With r2SCAN+rVV10, we obtain for Br1 H2 O2 Sm1 [P2_1/m] an electron effective mass of 0.90 electron masses.
Calculations on As1 Cd1 In1 S1 [R3m] with r2SCAN+rVV10 yield an electron effective mass of 0.07 electron masses.
With r2SCAN+U, we obtain for Bi5 Fe1 O15 Ti3 [Cm] an electron effective mass of 2.20 electron masses.
With r2SCAN, we obtain for O6 Pm2 Pr1 Rb3 [C2/m] an electron effective mass of 0.62 electron masses.
Calculations on K3 Na2 O6 Os1 [C2/m] with r2SCAN yield an electron effective mass of 3.00 electron masses.
Calculations on Ga4 In1 Te7 [Pmn2_1] with r2SCAN+rVV10 yield an electron effective mass of 2.20 electron masses.
Calculations on Ag1 F6 P1 Se3 [C2/m] with r2SCAN+rVV10 yield an electron effective mass of 2.10 electron masses.
With r2SCAN, we obtain for Ba1 O3 Pd1 [C2/m] an electron effective mass of 1.60 electron masses.